the reaction of adsorbed Al(CH3)3 with adsorbed MoF6 to form adsorbed Al(CH3)3F and MoF5 on Mo(111) was studied in rev-vdW-DF2 (remark: this method puts whole depositions too far uphill), where its ΔE of reaction with adsorbates at infinite separation equals -1.21 eV.
Within DFT-HSE06, the F interstitial (F_i) in alpha-dibismuth triselenide (remark: a lower state may be missing; this method missed its lab check) is found to have a most positive stable charge state of 1 e and a lowest thermodynamically stable charge state of -1 e.
Within ωB97M-V//ωB97X-D3(BJ), the protonolysis of Si(CH3)2(N(CH3)2)(OH) by H2O in the gas phase, yielding Si(CH3)(N(CH3)2)(OH)2 and CH4 (remark: this method missed its lab check on activation energies) is found to have an enthalpy of the singlet transition state relative to the separated reactants at 298 K of 170.1 kJ/mol.
Within LAK on r²SCAN geometries, BAs:C (F-43m, N_C = 5.7×10²⁰ cm⁻³, 1.56% of As sites) (periodic dopants in charge state q = 0, undoped lattice parameters from r2SCAN, w/o SOC) (remark: not checked against measurements) is found to have a number of free holes per dopant atom of 1.
Within r²SCAN+rVV10, one NO molecule on free-standing single-layer graphene with one N-substituted nanopore (six C atoms of one ring removed, 6 edge C → N) (remark: r2SCAN+rVV10 missed its lab check on the few such cases measured; may not be converged) is found to have an energy of the physisorbed state relative to the separated adsorbate and surface of -0.420 eV.
Within transition-state theory on RPBE//r²SCAN+rVV10, the reaction O-GaEt2* + O3 → O-GaEt(CH2CH2-OOOH)* (oxidant's insertion; following O-H* + GaEt3 → O-GaEt2* + C2H6; the grafted Ga is bonded to one O and one OH of the surface) on α-cristobalite SiO2(101) surface with a single-silanol density of 4.9 nm⁻² (A = 1.63 nm² per surface cell) (remark: not checked against measurements; a higher saddle may lie on the way; a lower path may exist; an electron probably moves on adsorption; one determinant describes ozone poorly; the surface has already gained unpaired spins) is found to have a log10 of the rate constant in s⁻¹ from the adsorbed state at 100 °C of 2.1, a log10 of the rate constant in s⁻¹ from the adsorbed state at 200 °C of 4.2, a log10 of the rate constant in s⁻¹ from the adsorbed state at 300 °C of 5.5 and a log10 of the rate constant in s⁻¹ from the adsorbed state at 400 °C of 6.4.
The band of the wag of NH2 bonded to Hf and Si (the 3rd highest in wavenumber of 3 such; one mode per cell) at the reacting site after the step N-HfCl3* + N2H4 → N-HfCl2(NHNH2)* + HCl (earlier: HfCl4 binds at N-H and loses Cl as HCl) on (0001) surface of β-Si3N4 bearing 6.0 NH2 and 6.0 NH per square nanometer (in-plane cell area of 1.5 nm²) was studied in r²SCAN+rVV10 (remark: not checked against measurements; the product may have lower forms; less sure, as it couples to atoms that were held), where its surface-normal component of the infrared intensity per cell equals 4.5 km/mol.
the gas-phase proton-transfer reaction SiI2(CH3)2 + HI → SiI3CH3 + CH4 was studied in transition-state theory with Eckart tunneling on PBE0-D3(BJ)//ωB97X-D3(BJ) (remark: the same calculation in ωB97M-V missed its lab check on rates), where its log10(k∞/cm³ molecule⁻¹ s⁻¹) at 100 °C equals -37.5, its log10(k∞/cm³ molecule⁻¹ s⁻¹) at 200 °C equals -32.5, its log10(k∞/cm³ molecule⁻¹ s⁻¹) at 300 °C equals -29.2 and its log10(k∞/cm³ molecule⁻¹ s⁻¹) at 400 °C equals -26.8.
ZrO2 in the polar orthorhombic (Pca2₁) phase with anion-site N (3.12%) and compensating vacancies on 1.56% of the O sites ((111) film, biaxial strain of -2%, Zr32O61N2 cell, homogeneous reversal via Pbcm in which oxygen passes through the cation planes) was studied in HSE06 on r²SCAN+rVV10 geometries, where its calculated band-gap energy (at the transition state) equals 4.1 eV.
an interstitial W atom in amorphous hydrogenated silicon carbonitride, a-SiCN:H, containing 21 at.% H (charge state +4, EF at midgap, averaged over the lowest-energy site of each cell) was studied in r²SCAN+rVV10 on r²SCAN geometries (remark: not checked against measurements; the glass is a bond-switching model; the guest binds to a flaw of the glass in some cells; the glass settled further in some cells), where its dissolution energy relative to bulk W equals 6.93 eV and its solution energy relative to a free W atom equals -1.42 eV.
Within DD-PBE0 on HSE06 geometries, an Al–Sc defect pair (Al_Hf–Sc_Hf) in ferroelectric orthorhombic hafnium(IV) oxide (charge -1, spin 1/2, about C1 symmetry, nucleus: Hf with 7 O at 2.06 to 2.33 Å, 3.61 Å from the atom with the most spin) (remark: this charge is never the stable one; the electron may be partly the host's own; the isotropic part lacks core polarization) is found to have a ¹⁷⁷Hf isotropic hyperfine parameter a_iso of -3.45 MHz and a ¹⁷⁷Hf dipolar HFC A_dip (A∥ = A_iso + 2A_dip) of 0.29 MHz.
A Ge atom (bonded to 4 Cl, and to O of the surface) of intact adsorbed GeCl4 on 0.25 ML O(fcc)/Ir(111)-(2×2) (adsorption density 0.98 nm⁻²) was studied in RPBE ΔSCF on r²SCAN+rVV10 geometries (remark: its lab check passed, but had no case like this; a 3p hole stands in for the 3d one; at best metastable, as a reacted form is lower), where its BE(Ge 3d5/2) relative to the Fermi edge with single-line experimental calibration equals 30.72 eV.
Within ωB97X-D3(BJ), gaseous Si(OMe)3(dmp)⁺ (doublet, cation of: (3-dimethylaminopropyl)trimethoxysilane) is found to have a shortest distance from the central silicon atom to a ligand oxygen atom of 1.621 Å, a maximum centre-to-ligand Si–O distance of 1.639 Å, a Si–C distance (center to ligand) of 1.862 Å, a Si–N distance of 3.458 Å, an angle C-Si-N of 72 ° and a smallest C–Si–O valence angle of 106 °.
Diffusion of interstitial Cl in zirconium disilicide (ZrSi2) (Cmcm) (equilibrium site Cl in place of an ejected Si, saddle of highest energy on the (010) in-plane path, Cl with 2 nearest Zr and 8 nearest Si, host Si moved off lattice sites) was studied in DFT-r2SCAN (remark: rough, from a coarse k-mesh), where its V_rel equals 24.9 Å^3.
Within dielectric-dependent r²SCAN hybrid on r²SCAN geometries, Mo on an interstitial site at the Shockley partial with a 90° angle between Burgers vector and dislocation line in elemental silicon (Si) (Fd-3m) (Burgers vector 1/6⟨112⟩, line along ⟨110⟩, glide plane (111), core structure: glide set, with the single-period reconstruction, one defect per 15.4 Å of line) (remark: the same calculation in r2SCAN missed its lab check; the clean core has a lower form, which was corrected for) is found to have a binding energy to the dislocation in charge state 0 (positive = attractive) of 0.60 eV.
Within DFT-r2SCAN, H_O in a-InWO (In:W = 5:1) (H bound to a pair of In atoms at distances of 1.80 and 2.31 Å, q = +1, no O closer to H than the one at 2.46 Å) (remark: a learned potential made the glass; this method's wavenumbers just missed their lab check) is found to have a largest harmonic wavenumber of the hydrogen vibrations of 1480 cm-1 and a Bader charge of H of -0.45 e.
The ligand transfer F* + GaCl3 → Cl* + GaFCl2, which hands Cl to a top Mg atom (originally bonded to 5 F) on MgF2(110) facet (surface area of 1.58 nm² per cell) was studied in r²SCAN+rVV10, where its zero-point correction to the adsorption energy before reaction equals 0.03 eV.
Within DFT-HSE06, a Li–F defect pair (Li_Zn–F_i) in indium gallium zinc oxide (InGaZnO4) (P2/m) (cation-ordered structure, total magnetic moment 2 μB for q = 0 and 1 μB for q = -1) (remark: the same atoms are lower as another defect; the carrier changes its orbital on the way; from an extrapolated curve; such barriers missed their lab check, and real ones can be far lower) is found to have an Eb,n (classical, CC diagram, q = 0 before capture) of 0.05 eV, a non-radiative electron-capture barrier by Marcus theory, starting from charge state 0 of 0.12 eV, a classical hole trapping barrier from configuration-coordinate potential energy curves, defect charge -1 before capture of 0.01 eV and a hole capture barrier from Marcus theory (initial charge state -1) of 0.02 eV.
A Ga atom (bonded to 5 O; 2.71 Å from the defect) at interstitial H (charge +1; as a hydroxyl; nearest metals Zn at 2.4 Å, Zn at 2.5 Å, In at 2.5 Å, Ga at 2.7 Å and In at 2.7 Å) in amorphous oxide with a metal composition of In:Ga:Zn = 2:1:3 was studied in LAK on r²SCAN geometries (remark: such values missed their lab check; a learned potential made the glass; includes a lasting rearrangement of the glass; the sign means little, as η is near 1), where its ⁷¹Ga C_Q equals 14.7 MHz.
Mg substituting for Al (Mg_Al) in theta-aluminum(III) oxide (charge +1, spin 1, on the Al site with 6 O at a mean 1.93 Å, about Cs symmetry, nucleus: O with 3 Al at 1.77 to 1.90 Å, 3.06 Å from the atom with the most spin) was studied in DFT-HSE06, where its PAW-sphere p spin population of the atom equals 0.030 electrons.
a single Hf adatom on bare RuAl(110) was studied in transition-state theory on r²SCAN+rVV10 with rev-vdW-DF2's prefactor (remark: this method missed its lab check on barriers; the slab's magnetism may be an artefact), where its hopping rate per path in the easiest direction at 25 °C equals 7e-12 s⁻¹, its hopping rate per path in the easiest direction at 100 °C equals 3.9e-07 s⁻¹, its hopping rate per path in the easiest direction at 250 °C equals 0.097 s⁻¹ and its hopping rate per path in the easiest direction at 400 °C equals 96 s⁻¹.
Interstitial Li in wurtzite GaN (P63mc) (charge +1, C3v symmetry) was studied in PBEsol at r²SCAN's lattice, where its interatomic distance d_Li–N from the defect Li, averaged over 3 adjacent N atoms equals 1.950 Å.
An O atom (bonded to 1 In and 3 Zn; to 2 In and 2 Zn without the defect; 3.94 Å from the defect) at interstitial H (charge -1; as H on metal; nearest metals Zn at 1.7 Å, In at 1.9 Å, In at 2.8 Å, Zn at 2.8 Å and Zn at 2.9 Å) in amorphous indium zinc oxide with an atomic In:Zn ratio of 1:5 was studied in LAK on r²SCAN geometries (remark: such values missed their lab check; a learned potential made the glass; usually not the lowest form at this charge), where its electric quadrupole coupling constant C_Q of the O-17 nucleus equals -1.18 MHz.
the hfac (hexafluoroacetylacetonate) H-loss step Rh(hfac)(CO)2* → Rh(CF3C(O)CC(CF3)O)(CO)2* + H* on Rh(211) precovered with 5.6 Al per nm² (1.78 nm² cell, hfac: hexafluoroacetylacetonate) was studied in RPBE//rev-vdW-DF2 (remark: it may split as it lands; the barrier may be too low, as DFT didn't follow the whole path), where its activation energy (Ea) relative to the adsorbed reactant state equals 2.51 eV.
The etch step *Ni + *OH + HF(g) → *Ni-F + H2O(g) (HF turning OH into H2O; once the site has reacted with 1 HF) on bare (100) facet of NiO (surface area of 1.38 nm² per cell) was studied in RPBE//r²SCAN+rVV10 (remark: not checked against measurements; no Hubbard U), where its adsorption energy of the unreacted molecule (negative = exothermic) equals -0.70 eV and its reaction energy at infinite separation of both reactants and products equals 0.27 eV.
anatase TiO2 (I41/amd) with Sb on 6.25% of the Ti sites (1.8×10²¹ cm⁻³) (periodic array of neutral dopants, at the undoped r2SCAN lattice, no spin-orbit coupling) was studied in TASK on r²SCAN geometries (remark: the same calculation in HSE06 missed its lab check), where its conduction-electron optical mass m_opt equals 1.16 m_e and its unscreened plasma frequency equals 1.48 eV.
Within RPBE on rescaled r²SCAN geometries, the bound S–vacancy pair, with the vacancy on the Rh site, in rhodium aluminide (RhAl) (Pm-3m) (S coordinated by 8 Al and 5 Rh, vacancy formation energy included, S referenced to S2 gas and removed Rh to elemental Rh) (remark: not checked against measurements) is found to have an E_sol (no ZPE) of 3.19 eV and a dissolution energy with r2SCAN zero-point correction of 3.20 eV.
Within DFT-HSE06, Sn on Nb's site in ferroelectric LiNbO3 (R3c) (remark: a charge may not be stable; the carriers may be the host's own; the host's gap is unsure; not checked against measurements) is found to have an ε(3+/2+) − Ev of 1.08 eV and an Ec − ε(3+/2+) of 4.05 eV.
Within r²SCAN+rVV10, a slab of Pca2_1 Hf0.5Zr0.5O2(111) in contact on both sides with the (111) surface of short-circuited platinum electrodes (6 cation planes thick, ordered alloy, fcc Pt strained to fit the film, abrupt single-domain model, polarization counted from cubic fluorite, with 1/2 O added for each outermost cation at its top interface, polarized away from the top interface, at the interface that the polarization points away from) (remark: not checked against measurements; an electrode reconstructed) is found to have a 2D density of Zr(film)···Pt(electrode) close contacts of 2.2 per nm², a min. contact length (film Zr to electrode Pt) of 3.63 Å and a mean interfacial bond length between film Zr and electrode Pt of 3.63 Å.
Rh substituting for Hf (Rh_Hf) in hafnium zirconate (HfZrO4) (P-1) (alloy with an ordered atomic arrangement) was studied in DD-RSH-CAM (remark: less sure for a partly filled d or f shell), where its ε(2-/3-) − Ev equals 5.12 eV, its Ec − ε(2-/3-) equals 1.41 eV, its ε(3-/5-) − Ev equals 5.99 eV and its Ec − ε(3-/5-) equals 0.53 eV.
An In atom (bonded to 6 O; 3.70 Å from the defect) at interstitial H (charge -1; as a hydroxyl; nearest metals Ga at 2.5 Å, Ga at 2.6 Å, In at 2.7 Å, In at 3.2 Å and Ga at 3.2 Å) in amorphous indium gallium oxide with an atomic In:Ga ratio of 1:2 was studied in LAK on r²SCAN geometries (remark: such values missed their lab check, which had only other elements; a learned potential made the glass; metals trap two of the electrons, and in HSE06 such forms are almost never as stable as charge +1), where its ¹¹⁵In quadrupolar coupling constant C_Q equals -128 MHz.
tetragonal (P42/nmc) HfO2 co-doped with 6.25 at.% Si and 6.25 at.% Sn (cation basis) (relaxed lattice parameters and positions (zero stress), one Hf28Si2Sn2O64 SQS, no configurational averaging) was studied in DFT-PBEsol (remark: not checked against measurements; the tetragonal cell is distorted, and is tetragonal only on average), where its mean optical dielectric constant equals 4.95.